otherwise H-covered diamond(110), reaction Br* + H* → HBr(g) (recombinative desorption) at two bonded surface atoms (C-Br and C-H), 1.07 nm² cell; r²SCAN+rVV10 (remark: the surface rearranged as it relaxed); change in the reaction energy on including ZPE, with the products fully separated: -0.23 eV
clean Pt(111), reaction AlHMe2 → AlMe2* + H* (dissociative adsorption), surface supercell of 1.07 nm²; r²SCAN+rVV10 (remark: its electronic state is in doubt; other bonds change too); ΔE_ZPE of the product state, referenced to the separated reactants: 0.08 eV
otherwise H-covered Al0.5Ga0.5N(0001), reaction NH2* + H* → NH3(g) (recombinative desorption) at two neighbouring top atoms (Ga-NH2 and Ga-H), H on three top atoms in four, 1.02 nm² cell; r²SCAN+rVV10 (remark: one random arrangement of the alloy; the initial surface has a lower form; the surface rearranged as it relaxed); zero-point correction to ΔE_rxn to the separated products: -0.03 eV
OH-covered a-SiO₂ with 4.1 OH nm⁻², reaction O-H* + O-Fe(C5H5)* → (O)2Fe* + CpH (later ligand exchange; following O-H* + FeCp2 → O-Fe(C5H5)* + CpH; the grafted Fe is bonded to one O and one OH of the surface), surface supercell of 1.45 nm²; r²SCAN+rVV10 (remark: may be largely strain; one patch of a glass that a learned potential made); change in the reaction energy on including ZPE, with the products fully separated: -0.06 eV
clean TiN(111) surface with titanium termination, etch step HCl(g) → Cl (on 3 Ti) + H (on 3 Ti) (HCl breaking its H-Cl bond), cell area 0.93 nm²; r²SCAN+rVV10 (remark: its electronic state is in doubt; r2SCAN+rVV10's magnetism here may be an artefact); zero-point contribution to the reaction energy, referenced to the separated reactants and taken to the product: 0.06 eV
adsorbate-free Si₀.₅Ge₀.₅(100)-p(2×2) (buckled dimers), etch step (*Ge)2(*SiCl)GeCl → (*Ge)2GeCl2 + *Si (Cl moving from its neighbour; once the site has reacted with 1 Cl2), in-plane cell area of 1.22 nm²; r²SCAN+rVV10 (remark: one random arrangement of the alloy; other bonds change too; the product isn't quite the equation's); zero-point correction to the reaction energy: -0.02 eV
Si(100)-(2×1):Cl with one Cl per dimer atom, etch step (*Ge)(*Si)SiCl2 + Cl2(g) → (*Ge)SiCl3 + *SiCl (Cl2 breaking the Si-Si back bond; once the site has reacted with 1 Cl2; Ge in place of one of the site's Si neighbours), in-plane cell area of 1.18 nm²; r²SCAN+rVV10 (remark: includes the strain of a crowded layer); vibrational zero-point correction to the product energy with respect to the infinitely separated reactants: 0.07 eV
Al₃O₃N glass, reaction Al-O + NH3 → Al-NH2 + H-O of one molecule with one Al-O bond, one representative 1.77 Å bond, attacked Al coordinated by 3 O and 1 N, leaving O by 3 Al at 112° and 114° to that bond; r²SCAN+rVV10 (remark: a learned potential made the glass; other bonds change too; the attacked bond doesn't fully break); ZPE correction to ΔE_rxn (relative to the separated gas molecule and glass): 0.15 eV